| Formula | Symmetry | System | Method | ⟨dNN⟩ [Å] | z_max − z_min of the slab's atomic positions [Å] | Minimum atomic pair distance r_min [Å] |
|---|---|---|---|---|---|---|
| tetragonal Al2PdMn(110) | P4/mmm, no. 123 | 4.0 Å thick film | GGA-PBEsol | 2.557 | 2.204 | 2.555 |